DFT results

## YSeH in #187, +1.2% uniaxial strain parallel to [112̄0]
GW (G0W0@PBE) results
calculated band gap: 2.32 eV